r²SCAN run on Pt3GeSi2 (space group P21/m, No. 11) finished: g(EF) = 0.26 per eV per atom
r²SCAN run on Mn2Zn (space group I4/mmm) finished: g(EF) = 0.63 per eV per atom
r²SCAN run on LaIrO4 (space group P21/c, No. 14) finished: g(EF) = 0.25 per eV per atom
r²SCAN run on BaMgCuGe2 (space group I-4m2) finished: g(EF) = 0.28 per eV per atom
r²SCAN run on La2In2Ge (space group Cmcm, No. 63) finished: g(EF) = 0.45 per eV per atom
r²SCAN+rVV10 run on La2SbN (space group P4/nmm, No. 129) finished: g(EF) = 0.049 per eV per atom
r²SCAN run on Ti6Pd5Pt (space group Cmmm, No. 65) finished: g(EF) = 0.78 per eV per atom
r²SCAN run on ScNbP (space group Pnma, No. 62) finished: g(EF) = 0.42 per eV per atom
r²SCAN run on HfGe (space group Fm-3m, No. 225) finished: g(EF) = 0.21 per eV per atom
r²SCAN run on HfZr3Fe4 (space group P4/mmm, No. 123) finished: g(EF) = 0.41 per eV per atom
r²SCAN run on Ti2CdC (space group P63/mmc) finished: g(EF) = 0.46 per eV per atom
r²SCAN run on Mg2HfIn3 (space group Cmmm, No. 65) finished: g(EF) = 0.31 per eV per atom